Task: estimate the PET-OMat-S (machine-learned potential) result for In3NP2 (P3m1).
Answer: E_f 0.00 eV atom⁻¹

Task: estimate the r²SCAN result for delafossite CuInO2 (R-3m).
Answer: E_f -1.33 eV atom⁻¹

Task: estimate the PBE+rVV10L result for a two-dimensional (2D) nanosheet of NbSeTe (P-3m1) (1-layer slab) (remark: doubtful: it includes the strain energy of another functional's geometry).
Answer: E_f -0.56 eV atom⁻¹

Q: What does DFT-LDA give for WGeSi (I4mm) (remark: doubtful: it includes the strain energy of another functional's geometry)?
A: The E_f is -0.20 eV atom⁻¹.

Task: estimate the PBE+D3 result for BiSbSe2Te (R3m) (remark: doubtful: it includes the strain energy of another functional's geometry).
Answer: E_f -0.25 eV atom⁻¹

Task: estimate the optB88-vdW result for Al2CoNi (P21) (remark: doubtful: it includes the strain energy of another functional's geometry).
Answer: E_f -0.51 eV atom⁻¹

Q: What does PBE+D3 give for ordered Sn0.25Si0.75O2 (P2)?
A: The E_f is -2.33 eV atom⁻¹.

Q: What does vdW-DF-C09 give for Co6Pd (C2/m) (remark: doubtful: it includes the strain energy of another functional's geometry)?
A: The E_f is 0.08 eV atom⁻¹.

Task: estimate the GGA-PBE result for FeHSe2 (Pnma) (remark: doubtful: it includes the strain energy of another functional's geometry).
Answer: E_f -0.05 eV atom⁻¹

Task: estimate the r²SCAN result for ordered In0.6Ga0.2Al0.2Sb (R3m).
Answer: E_f -0.23 eV atom⁻¹

Task: estimate the MACE-MPA-0 (machine-learned potential) result for tetragonal O3SrZr.
Answer: E_f -3.39 eV atom⁻¹
As measured, O3SrZr (Pnma) has a formation enthalpy of -1767.3 kJ/mol (298 K).

Task: estimate the GGA-PBE result for Au3BiCu2In2Sn (P3m1).
Answer: E_f -0.05 eV atom⁻¹

Q: What does PW91 give for AlBr2Cl4Sc (P-1) (remark: doubtful: it includes the strain energy of another functional's geometry)?
A: The E_f is -1.67 eV atom⁻¹.

Q: What does vdW-DF-cx give for CNNbTi (P3m1) (remark: doubtful: it includes the strain energy of another functional's geometry)?
A: The E_f is -1.00 eV atom⁻¹.

Task: estimate the MACE-MPA-0 (machine-learned potential) result for ordered Sc1.5Al0.5BN3 (Cm).
Answer: E_f -1.24 eV atom⁻¹

Q: What does r²SCAN give for CHf4N5Nb2 (P3m1)?
A: The E_f is -1.56 eV atom⁻¹.